First-principles data

HISS gives the (010) surface of RbAu2PSe4 (space group I222) (4.0 Å film) a CBM depth below vacuum of 2.83 eV.
GGA-PBEsol gives a (010)-oriented PtPdIn surface (space group C2/m) (t_film = 4.1 Å) (remark: doubtful) an electronic DOS in a window of about ±0.2 eV centered on the Fermi energy of 0.714 states/eV per atom.
GGA-PBEsol predicts that a (11-20)-oriented MoRhCo2 surface (space group P3m1) (t_film = 5.3 Å) has a net magnetization of 0.82 μB/atom.
HSE06 hybrid DFT predicts that a zinc dopant on a germanium site in Y5Ge3C (space group P63/mcm) (substitution level 1/12) has an electronic DOS in a window of about ±0.4 eV centered on the Fermi energy of 0.319 states/eV per atom.
HSE06 hybrid DFT gives In2Ga2AlN5 (space group Cm) a lattice parameter along the a axis of 10.90 Å, a lattice parameter b of 3.286 Å and a c-axis lattice parameter of 8.099 Å.
GGA-PBEsol predicts that Co2RuNiCu3 (space group Fmm2) has a V/N of 11.2 Å3/atom.
GGA-PBEsol gives a (10-10)-oriented Sc6ZnBi2 surface (space group P-62m) (t_film = 20.2 Å) a workfunction of 3.45 eV.
BEEF-vdW predicts that a tungsten dopant on a molybdenum site in Ta5Mo (space group P-3m1) (substitution level 1/6) (remark: doubtful: it includes the strain energy of another functional's geometry) has a ΔE_sub of 0.15 eV.